Computed values

bare Ru(0001), RuO4 adsorbed on a full inhibitor layer of 3-hexyne (bound by hexyne → C6H9* + ½ H2; 3.2 per nm²), 1.57 nm² cell, gas at 10 Pa by transition-state theory on optB88-vdW//r2SCAN+rVV10 (remark: not checked against measurements; the adsorbed precursor is ionized, so this holds only at about one per cell; with estimated vibrations) → base-10 logarithm of the equilibrium fractional coverage of the intact adsorbate at 250 °C, without reactions -1.8
amorphous SiO2 surface with an OH density of 4.1 nm⁻², benzenethiol adsorbed, 1.45 nm² periodic slab, gas held at 10 Pa by transition-state theory on optB88-vdW//r2SCAN+rVV10 (remark: not checked against measurements; one patch of a glass that a learned potential made; the slab has a lower form) → base-10 logarithm of the equilibrium fractional coverage of the intact adsorbate at 250 °C, without reactions -3.0
bare W(110) surface, (2,4-dimethylpentadienyl)(ethylcyclopentadienyl)ruthenium adsorbed, 1.13 nm² periodic slab, gas held at 10 Pa by transition-state theory on optB88-vdW//r2SCAN+rVV10 (remark: not checked against measurements; crowded by its periodic images; the adsorbed molecule has a nearly broken bond) → base-10 logarithm of the equilibrium fractional coverage of the intact adsorbate at 250 °C, without reactions 0.0
a-Si3N4 with 4.3 NH2/nm² and 4.3 NH/nm², tetrakis(ethylmethylamido)hafnium adsorbed on a full inhibitor layer of acetylacetone (enol) (bound by Hacac + NH2* → C5H7O2* + NH3; 3.4 per nm²), 1.16 nm² periodic slab, gas held at 10 Pa by transition-state theory on r2SCAN+rVV10 (remark: not checked against measurements; one patch of a glass that a learned potential made; the slab has a lower form; with estimated vibrations) → base-10 logarithm of the equilibrium fractional coverage of the intact adsorbate at 250 °C, without reactions -9.5